Simulation summary

r2SCAN predicts that the orthorhombic TiNbO$_4$ (100) surface (#44) (5.9 Å film) has a workfunction of 3.67 eV. PBE+U predicts that the delafossite PtCoO$_2$ (11$\bar{2}$0) surface (8.4 Å film) has a workfunction of 4.51 eV. BLYP predicts that the cubic Zr$_3$Al (111) surface (#221) (10.1 Å film) has a workfunction of 3.21 eV. AM05 gives the (110) surface of LuScP2 (P4/mmm) (8.2 Å film) a workfunction of 3.83 eV. LDA predicts that a two-dimensional structure of monoclinic NbWSn$_2$S$_8$ (#8) (2 layers) (remark: doubtful) has a workfunction of 5.91 eV. PBEsol predicts that Cl substituting for S in a sheet of SnS2 (1 in 24) has a workfunction of 5.33 eV. PBEsol gives the monoclinic PtAu$_3$ (010) surface (#12) (5.7 Å film) a workfunction of 5.24 eV. LDA gives the monoclinic ordered W$_{0.5}$Mo$_{0.5}$Si$_2$ (100) surface (#12) (15.6 Å film) a workfunction of 4.65 eV. vdW-DF-cx gives a two-dimensional structure of tetragonal SnCuO$_2$ (#99) (1 layer) (remark: doubtful) a workfunction of 5.17 eV. When Sn (A5, I41/amd) is measured, the work function is 4.31 eV (photoelectric). r2SCAN gives the (001) facet of white tin (Sn) (8.7 Å film) a workfunction of 4.07 eV. PW91 predicts that a (010) film of HfNi (about 15 Å thick, with Zr for the outermost Hf) has a workfunction of 3.57 eV. LDA gives the rhombohedral Mg$_5$Au (10$\bar{1}$0) surface (#155) (7.7 Å film) a workfunction of 3.25 eV. PBE predicts that a (0001) slab of In (about 14 Å thick, with Ge for the outermost In) has a workfunction of 4.34 eV. PBE gives the orthorhombic MnP (100) surface (#62) (10.3 Å film) a workfunction of 4.64 eV. PBE predicts that the rhombohedral MgAg (10$\bar{1}$0) surface (#166) (6.1 Å film) has a workfunction of 3.73 eV. r2SCAN predicts that the (10-10) surface of Ta2TiC3 (P-3m1) (10.8 Å film) has a workfunction of 4.34 eV.